Simulation summary

With hybrid DFT (HSE06), we obtain for orthorhombic RbMnUSe3 (rubidium manganese uranium selenide) (space group #63) a calculated bandgap of 0.17 eV.